DFT results

Q: What does PBE0-D3(BJ) on r²SCAN+rVV10 geometries give for the reaction Si-CH3 + HCl → Si-Cl + CH4 of one molecule with one Si-CH3 bond in hydrogenated amorphous silicon carbonitride (SiCN:H) with 39% H (modelled as Si36N22C28H54) (at one 1.87 Å bond picked for a low transition state and for a low product, with the attacked Si bonded to 2 N and 2 C, and the leaving C to 3 H and 1 Si at angles of 110°, 111° and 113° to the bond) (remark: not checked against measurements; the glass is a bond-switching model)?
A: The energy of the molecule beside the bond before it reacts (relative to the free gas and the empty glass) is 0.04 eV.

Task: estimate the r²SCAN on r²SCAN+rVV10 geometries result for the reaction Si-O + H2O → Si-OH + H-O of one molecule with one Si-O bond in vitreous Si<sub>2</sub>N<sub>2</sub>O (at one 1.64 Å bond picked as typical, with the attacked Si bonded to 1 O and 3 N, and the leaving O to 2 Si at an angle of 114° to the bond) (remark: not checked against measurements; a learned potential made the glass; other bonds change too).
Answer: energy of the molecule beside the bond before it reacts (relative to the free gas and the empty glass) 0.14 eV

Task: estimate the PBE0-D3(BJ) on r²SCAN+rVV10 geometries result for the reaction Ta-O + H2O → Ta-OH + H-O of one molecule with one Ta-O bond in vitreous Ta<sub>2</sub>O<sub>5</sub> (at one 2.05 Å bond picked as typical, with the attacked Ta bonded to 6 O, and the leaving O to 3 Ta at angles of 108° and 124° to the bond) (remark: not checked against measurements; a learned potential made the glass; other bonds change too; the search is unsure in glasses with a metal).
Answer: energy of the molecule beside the bond before it reacts (relative to the free gas and the empty glass) 0.34 eV

Task: estimate the r²SCAN+rVV10 result for the reaction Si-O + H2O → Si-OH + H-O of one molecule with one Si-O bond in amorphous SiO2 with one OH group to six Si (modelled as Si36O75H6) (at one 1.62 Å bond picked as typical, with the attacked Si bonded to 4 O, and the leaving O to 2 Si at an angle of 142° to the bond) (remark: not checked against measurements; the glass is a bond-switching model).
Answer: energy of the molecule beside the bond before it reacts (relative to the free gas and the empty glass) -0.74 eV

Q: What does rev-vdW-DF2 on r²SCAN+rVV10 geometries give for the reaction Si-O + H2O → Si-OH + H-O of one molecule with one Si-O bond in vitreous La<sub>2</sub>Si<sub>2</sub>O<sub>7</sub> (at one 1.6 Å bond picked as typical, with the attacked Si bonded to 4 O, and the leaving O to 1 Si and 2 La at angles of 124° and 134° to the bond) (remark: not checked against measurements; a learned potential made the glass; other bonds change too; the search is unsure in glasses with a metal)?
A: The energy of the molecule beside the bond before it reacts (relative to the free gas and the empty glass) is -0.52 eV.

Q: What does PBE0-D3(BJ) on r²SCAN+rVV10 geometries give for the reaction Si-O + H2O → Si-OH + H-O of one molecule with one Si-O bond in a-SiOCN (11 at.% H, Si<sub>40</sub>O<sub>40</sub>N<sub>18</sub>C<sub>10</sub>H<sub>14</sub> supercell) (at one 1.67 Å bond picked for a low product, with the attacked Si bonded to 3 O and 1 C, and the leaving O to 2 Si at an angle of 172° to the bond) (remark: not checked against measurements; the glass is a bond-switching model)?
A: The energy of the molecule beside the bond before it reacts (relative to the free gas and the empty glass) is -0.58 eV.

Task: estimate the rev-vdW-DF2 on r²SCAN+rVV10 geometries result for the reaction Si-O + HCl → Si-Cl + H-O of one molecule with one Si-O bond in hydrogen-free silicon oxycarbide glass with 9 atomic percent carbon (simulated as Si<sub>42</sub>C<sub>10</sub>O<sub>64</sub>) (at one 1.68 Å bond picked for a low product, with the attacked Si bonded to 3 O and 1 C, and the leaving O to 2 Si at an angle of 125° to the bond) (remark: not checked against measurements; the glass is a bond-switching model).
Answer: energy of the molecule beside the bond before it reacts (relative to the free gas and the empty glass) -0.47 eV

Task: estimate the r²SCAN on r²SCAN+rVV10 geometries result for the reaction Si-O + H2O → Si-OH + H-O of one molecule with one Si-O bond in vitreous Hf<sub>2</sub>Si<sub>2</sub>O<sub>5</sub>N<sub>2</sub> (at one 1.59 Å bond picked as typical, with the attacked Si bonded to 4 O, and the leaving O to 1 Si and 1 Hf at an angle of 129° to the bond) (remark: not checked against measurements; a learned potential made the glass; other bonds change too; the search is unsure in glasses with a metal).
Answer: energy of the molecule beside the bond before it reacts (relative to the free gas and the empty glass) 0.85 eV